| formula | case | method | remark | electric quadrupole coupling constant C_Q of the O-17 nucleus [MHz] | asymmetry parameter η of the electric field gradient tensor |
|---|---|---|---|---|---|
| a-InGaZnO4 at a low density of 5.24 g/cm³ | O atom (bonded to 2 In and 2 Zn at 1.98 to 2.24 Å), melt-quench model no. 7, without defects | r2SCAN meta-GGA | such values missed their lab check; a learned potential made the glass | 1.89 | 0.65 |
| amorphous Ga-Zn oxide (Ga:Zn = 1:1) | O atom (bonded to 2 Ga and 1 Zn; 3.36 Å from the defect) at interstitial H (charge -1; as H on metal; nearest metals Zn at 1.6 Å, Ga at 2.6 Å, Zn at 2.6 Å, Zn at 3.0 Å and Ga at 3.1 Å) | r2SCAN meta-GGA | such values missed their lab check; a learned potential made the glass; usually not the lowest form at this charge | 6.19 | 0.51 |